Calculated properties

Within the study of doping limits (r2SCAN, against HSE06's band edges), NaZnAs (P4/nmm, #129) is found to have an E_CBM − E_pin for n-type doping of 0.29 eV.
PbZn7Al16O32 (P-43m, #215) was studied in the study of doping limits (r2SCAN, against HSE06's band edges), where its E_CBM − E_pin for n-type doping equals 2.70 eV.
Within the study of doping limits (r2SCAN+rVV10, against HSE06's band edges), W4SbAs2Se8 (P-1) is found to have an E_CBM − E_pin for n-type doping of 0.01 eV.
Sr6HfO8 (Fm-3m, #225) was studied in the study of doping limits (r2SCAN, against HSE06's band edges), where its E_CBM − E_pin for n-type doping equals -0.24 eV and its p-type Fermi level limit above E_v equals 1.46 eV.
K2O (potassium monoxide) (R-3m, #166) was studied in the study of doping limits (r2SCAN+rVV10, against HSE06's band edges), where its E_CBM − E_pin for n-type doping equals -0.80 eV.
Within the study of doping limits (r2SCAN, against HSE06's band edges), BaCuSF (P4/nmm) is found to have an E_CBM − E_pin for n-type doping of 1.86 eV.
Ag2SiO3 (P212121) was studied in the study of doping limits (r2SCAN, against HSE06's band edges), where its E_CBM − E_pin for n-type doping equals 0.26 eV and its p-type Fermi level limit above E_v equals -0.35 eV.
Ga2HfTeSe3 (P3m1) was studied in the study of doping limits (r2SCAN+rVV10, against HSE06's band edges), where its E_CBM − E_pin for n-type doping equals -1.12 eV.
Within the study of doping limits (r2SCAN, against HSE06's band edges), ThTi2O6 (thorium titanate) (P-31m, #162) is found to have an E_CBM − E_pin for n-type doping of 0.09 eV.
Within the study of doping limits (r2SCAN+rVV10, against HSE06's band edges), MgGa2Te4 (R-3m, #166) is found to have an E_CBM − E_pin for n-type doping of 0.10 eV, a p-type Fermi level limit above E_v of -0.10 eV and a lower of the two doping limits, each measured into the gap from its band edge of -0.10 eV.
Within the study of doping limits (r2SCAN, against HSE06's band edges), InS (indium monosulfide) (I4/mmm, #139) is found to have an E_CBM − E_pin for n-type doping of -0.47 eV and a p-type Fermi level limit above E_v of 0.18 eV.
Li7NbO6 (R3, #146) was studied in the study of doping limits (r2SCAN, against HSE06's band edges), where its E_CBM − E_pin for n-type doping equals 0.89 eV and its p-type Fermi level limit above E_v equals 2.24 eV.
Within the study of doping limits (r2SCAN+rVV10, against HSE06's band edges), 1T-titanium(IV) sulfide is found to have an E_CBM − E_pin for n-type doping of -0.88 eV.
Within the study of doping limits (r2SCAN, against HSE06's band edges), Li3CuGa2Al2Ge8N16 (P1, #1) is found to have an E_CBM − E_pin for n-type doping of 0.85 eV, a p-type Fermi level limit above E_v of 0.89 eV and a lower of the two doping limits, each measured into the gap from its band edge of 0.85 eV.
Within the study of doping limits (r2SCAN+rVV10, against HSE06's band edges), Li2HoYTe4 (P3m1, #156) is found to have an E_CBM − E_pin for n-type doping of -0.16 eV.
Within the study of doping limits (r2SCAN+rVV10, against HSE06's band edges), MgZnSn2As4 (I-4) is found to have an E_CBM − E_pin for n-type doping of -0.30 eV and a p-type Fermi level limit above E_v of 0.27 eV.